Simulation summary

## (2×2) phase of fcc-site O on Ir(111) at 1/4 ML coverage, surface Ir atom (bonded to H and 9 Ir; 1.2 Å below the adsorbate-free surface's top heavy atom) beside reacted CH2 (split into CH (on Ir and O) and H (on Ir)), at a coverage of 0.98/nm²
r²SCAN ΔSCF on r²SCAN+rVV10 geometries results
remark: other products may be lower
Ir 4f7/2 binding energy (referenced to the Fermi level, calibrated to one measured line): 60.43 eV
Ir 4f7/2 chemical shift referenced to the substrate's own Ir 4f7/2 line: -0.38 eV
initial-state part of BE(Ir 4f7/2) − BE(substrate Ir 4f7/2): -0.56 eV
final-state (screening) contribution to the Ir 4f7/2 binding energy shift from the substrate line: 0.18 eV